DFT results

At the r2SCAN level, Ba3P4 [Fdd2] shows a shear modulus of 21 GPa and a Young's modulus of 53 GPa.
At the r2SCAN level, Ni2Ge [Pnma] shows a computed band gap of 0.00 eV.
According to r2SCAN, Sr3Ga3Ge2SbO14 [P321] has a shear modulus of 47 GPa and a Young's modulus of 122 GPa.
According to r²SCAN+rVV10, MoTe [P63/m] has a density of 6.83 g/cm³, an energy above competing phases of 14 meV/atom, a cohesive energy of 4.49 eV/atom and a states at Fermi level of 0.43 per eV per atom.